DFT results

Calculations on GaAlAs2 (space group P-4m2) with 12.5% of the Ga atoms replaced by Mg (1.4×10²¹ cm⁻³) (ordered alloy phase, periodic dopants in the neutral charge state, undoped r2SCAN lattice vectors, spin-orbit effects omitted) with LAK on r2SCAN geometries (remark: not checked against measurements) yield an energy of the Γ valley above the CBM (undoped) of 0.142 eV, a change with doping in the energy of the zone-centre valley relative to the conduction band edge of 0.037 eV, an energy of the electron valley a fraction 0.94 from Γ toward M, referenced to the CBM, undoped host of 0.247 eV and a Δ energy of the conduction valley 0.94 of the way from Γ to M above the CBM, doped vs. undoped of -0.081 eV.